Computed values

DFT (PBE) run on Ti3HfCN3 (R3m), +1% biaxial strain in the (0001) plane finished: out-of-plane strain ε⊥ for the (0001) orientation = -0.616 %
DFT (PBE) run on NiAs-type molybdenum mononitride (P6₃/mmc, No. 194), (0001) in-plane biaxial strain of +1% finished: out-of-plane strain ε⊥ for the (0001) orientation = -0.558 %
PBE+D3(BJ) run on Ni₂STe (R3m, No. 160), (0001) in-plane biaxial strain of -1.2% finished: out-of-plane strain ε⊥ for the (0001) orientation = 1.643 %
DFT (PBEsol) run on In3Ga2Sb5 (R3m), -1% biaxial strain in the (0001) plane finished: out-of-plane strain ε⊥ for the (0001) orientation = 0.594 %
DFT (PBE) run on Sr₂TlAsI₂ (P-6m2, No. 187), (0001) in-plane biaxial strain of +1.5% finished: out-of-plane strain ε⊥ for the (0001) orientation = -0.837 %
DFT (PBEsol) run on Ta₃Nb₃V₂N₈ (P3m1, No. 156), (0001) in-plane biaxial strain of -0.8% finished: out-of-plane strain ε⊥ for the (0001) orientation = 0.291 %
r2SCAN meta-GGA run on O3-potassium chromium disulfide, (0001) in-plane biaxial strain of -3.6% finished: out-of-plane strain ε⊥ for the (0001) orientation = 2.256 %
DFT (PBEsol) run on Pt2Si (P-62m), -1.2% biaxial strain in the (0001) plane finished: out-of-plane strain ε⊥ for the (0001) orientation = 1.994 %
DFT (PBEsol) run on rhombohedral barium titanate, (0001) in-plane biaxial strain of +1.5% finished: out-of-plane strain ε⊥ for the (0001) orientation = -0.446 %
PBE+D3(BJ) run on WMoS₂Se₂ (P-6m2, No. 187), (0001) in-plane biaxial strain of +3.6% finished: out-of-plane strain ε⊥ for the (0001) orientation = -1.300 %
DFT (PBEsol) run on alpha-Zr (P63/mmc), -1.2% biaxial strain in the (0001) plane finished: out-of-plane strain ε⊥ for the (0001) orientation = 1.070 %
PBE+D3(BJ) run on Bi₃SbTe₆ (R3m, No. 160), (0001) in-plane biaxial strain of -1.6% finished: out-of-plane strain ε⊥ for the (0001) orientation = 1.729 %
DFT (PBE) run on TiMoN2 (P-3m1), +1% biaxial strain in the (0001) plane finished: out-of-plane strain ε⊥ for the (0001) orientation = -0.460 %
DFT (PBEsol) run on CaMg4Y (P-6m2), -1.6% biaxial strain in the (0001) plane finished: out-of-plane strain ε⊥ for the (0001) orientation = 0.921 %
DFT (PBE) run on hexagonal close-packed iridium, (0001) in-plane biaxial strain of -3% finished: out-of-plane strain ε⊥ for the (0001) orientation = 2.534 %
r2SCAN meta-GGA run on TiTa₂Nb₃N₆ (P3m1, No. 156), (0001) in-plane biaxial strain of +1.6% finished: out-of-plane strain ε⊥ for the (0001) orientation = -0.495 %